(2×1)-reconstructed Si(100) with each dimer capped by one OH and one H (OH groups all on the same side of the row), reaction Mo(CO)6 → Mo(CO)5* + CO, in-plane cell area 1.18 nm² by ωB97M-V//r2SCAN+rVV10 (remark: not checked against measurements) -> reaction energy (from the separated reactants to the adsorbed products) 0.29 eV, reaction energy (from the separated reactants to the separated products) 0.44 eV, desorption energy of the gaseous product 0.14 eV
amorphous InGaZnO4, O atom (neighbours Zn at 2.04 Å (which has 4 O), In at 2.11 Å (4 O), In at 2.16 Å (5 O), In at 2.22 Å (6 O); 3.15 Å from the defect) at an O vacancy (charge +1; the missing O was bonded to 1 In and 2 Ga; nearest metals Ga at 2.2 Å, In at 2.3 Å, Ga at 2.9 Å, In at 2.9 Å and Zn at 3.6 Å) by r2SCAN (remark: not checked against measurements; a learned potential made the glass; this form is never the stable one in HSE06) -> isotropic ¹⁷O hyperfine coupling -43.6 MHz, principal ¹⁷O hyperfine value (smallest in size) -33.0 MHz, principal ¹⁷O hyperfine value (middle in size) -33.2 MHz, principal ¹⁷O hyperfine value (largest in size) -64.5 MHz
surface obtained by adsorbing 7.2 HF per nm² on bare a-Al2O3, 1.11 nm² slab cell by HSE06//r2SCAN+rVV10 (remark: a rebuilt layer, which a real surface needn't reach; one patch of a glass that a learned potential made) -> shift of the vacuum level from the unmodified surface (against the potential deep in the slab) 0.58 eV
a-SiO2 slab with 4.1 surface OH per nm², ZrCl4 adsorbed, A = 1.45 nm², P = 10 Pa by transition-state theory on ωB97M-V//r2SCAN+rVV10 (remark: not checked against measurements; one patch of a glass that a learned potential made; the slab has a lower form) -> log10 of the equilibrium fractional coverage by the intact molecule, ignoring reactions (250 °C) -0.7
gas-phase dissociative ionization e⁻ + Me2S2 → CH3SS⁺ + CH3 + 2 e⁻, parent molecule: dimethyl disulfide by r2SCAN-D4//ωB97X-D3(BJ) (remark: not checked against measurements) -> thermochemical threshold energy at 0 K 10.90 eV
SiF2/Mo(110), clean surface, adsorbed as the whole molecule, 0.89 per square nanometre by rev-vdW-DF2 (remark: the same calculation in r2SCAN+rVV10 missed its lab check) -> adsorption energy (negative if bound) -2.41 eV
amorphous GaZnO_x (Ga/Zn = 1/5), O atom (bonded to 4 Zn; 3.05 Å from the defect) at an O vacancy (charge +2; the missing O was bonded to 4 Zn; nearest metals Zn at 2.1 Å, Zn at 2.3 Å, Zn at 2.3 Å, Zn at 2.4 Å and Zn at 2.9 Å) by r2SCAN (remark: such values missed their lab check; a learned potential made the glass) -> quadrupole coupling C_Q of ¹⁷O 1.73 MHz, field-gradient asymmetry η 0.77
bare tungsten(110), reaction [C5H4N]* + Mo(NtBu)2(NMe2)2 → NMe2* + [C5H4N]Mo(NtBu)2(NMe2)* (Mo(NtBu)2(NMe2)2 = bis(tert-butylimido)bis(dimethylamido)molybdenum) at a full inhibitor layer of pyridine (bound by pyridine → C5H4N* + ½ H2; 4.7 per nm²), A = 1.48 nm², P = 10 Pa by transition-state theory on r2SCAN+rVV10 (remark: not checked against measurements; from a constrained structure, not a true saddle; with estimated vibrations) -> Arrhenius activation energy of the reaction from the adsorbed state (250 °C) 5.02 eV, log10 of the prefactor of the reaction from the adsorbed state in s⁻¹ (250 °C) 9.3, log10 of the rate constant of the reaction from the adsorbed state in s⁻¹ (250 °C) -39.1, log10 of the reaction probability per collision (250 °C) -52.7